Simulation summary

formula & system & method & average Bader charge of Sc [e] & average Bader charge of Hf [e] & average Bader charge of Mo [e] & average Bader charge of O [e] \\
\hline
scandium and molybdenum co-doped HfO₂, monoclinic P21/c polymorph, 6.25% and 3.12% of cation sites respectively & fully relaxed Hf₂₉Sc₂MoO₆₄ supercell, one special quasi-random structure & r2SCAN+rVV10 & 2.12 & 2.72 & 2.85 & -1.34 \\